Calculations on the V_Mg (q = 0) defect in ordered SrMg0.5Zn0.5Bi2 (C2) (32-atom cell) with BEEF-vdW yield a calculated occupied-unoccupied gap of 0.000 eV. Calculations on the Bi_Se defect (site 2 of 4) in SiSe2 (P2_1/c) (1 in 16) with HISS yield a calculated occupied-unoccupied gap of 1.362 eV, a net magnetic moment of the simulation cell (spin only) of 1 μB and a maximum spin magnetic moment on a single atom of 0.338 μB. With BEEF-vdW, we obtain for the Bi_Zr defect in ZrTe5 (Cmcm) (1 in 6) a calculated occupied-unoccupied gap of 0.000 eV. Calculations on the Ga_Cu defect (site 2 of 2) in ordered Sr0.5Ca0.5CuF4 (I-4) (1 in 8) with DFT-HSE06 yield a calculated occupied-unoccupied gap of 1.815 eV, a net magnetic moment of the simulation cell (spin only) of 6 μB and a maximum spin magnetic moment on a single atom of 0.836 μB. With DFT-HSE06, we obtain for the As_Si defect (site 1 of 8) in SnSi8C (P1) (1 in 32) a calculated occupied-unoccupied gap of 0.000 eV. Calculations on the V_P (q = 0) defect (site 5 of 6) in In3GaAl2P6 (Pm) (24-atom cell) with LAK yield a calculated occupied-unoccupied gap of 0.219 eV. With DFT-HSE06, we obtain for Ag substituting for Mg (site 1 of 2) in clinopyroxene MgGeO3 (C2/c) (1 in 8) a calculated occupied-unoccupied gap of 1.823 eV, a net magnetic moment of the simulation cell (spin only) of 1 μB and a maximum spin magnetic moment on a single atom of 0.566 μB. With DFT-PBEsol, we obtain for Hg7ZnAsTe7 (P1) (close pair) a calculated occupied-unoccupied gap of 0.000 eV. With r2SCAN+D3(BJ), we obtain for the Zr_I (q = 0) defect in ZrIBr2 (Amm2) (32-atom cell) a calculated occupied-unoccupied gap of 0.000 eV. With rVV10, we obtain for In5GaTeSe5 (P3m1) a calculated occupied-unoccupied gap of 0.074 eV. With DFT-PBEsol, we obtain for a neutral Se-on-S antisite in a sheet of Hf3SSe2Te3 (36-atom cell) a calculated occupied-unoccupied gap of 0.000 eV. Calculations on SnHfSe3 (P-1) with rVV10 yield a calculated occupied-unoccupied gap of 0.059 eV.